DFT results

wurtzite AlN, (C_N–Si_Al) defect complex, charge +1, spin 1/2, about Cs symmetry, nucleus: Al with 4 N at 1.88 to 1.94 Å, 2.95 Å from the atom with the most spin by DD-PBE0 on HSE06 geometries (remark: the sign means little, as η is near 1) -> ²⁷Al nuclear quadrupole coupling constant (NQCC) 3.56 MHz
alpha-Al2O3 in R-3c, Mg on Al's site next to N on O's site, charge +3, spin 1/2, about C1 symmetry, nucleus: Al with 6 O at 1.79 to 2.15 Å, 2.56 Å from the atom with the most spin by r²SCAN on HSE06 geometries -> ²⁷Al nuclear quadrupole coupling constant (NQCC) 8.01 MHz, net unpaired spin inside the atomic Voronoi polyhedron 0.002 electrons
wurtzite GaN in P6₃mc, (Al_Ga–Ca_Ga) defect complex, charge 0, spin 1/2, about C1 symmetry, nucleus: Al with 4 N at 1.84 to 1.91 Å, part of the defect, 5.34 Å from the atom with the most spin by HSE06 -> ²⁷Al nuclear quadrupole coupling constant (NQCC) -3.81 MHz, η 0.69, net unpaired spin inside the atomic Voronoi polyhedron 0.000 electrons
β-Si₃N₄, (Al_Si–Mg_Si) defect complex, charge 0, spin 1/2, about C1 symmetry, nucleus: Al with 4 N at 1.79 to 1.96 Å, part of the defect, 4.65 Å from the atom with the most spin by HSE06 -> ²⁷Al nuclear quadrupole coupling constant (NQCC) 10.6 MHz, η 0.63, net unpaired spin inside the atomic Voronoi polyhedron 0.000 electrons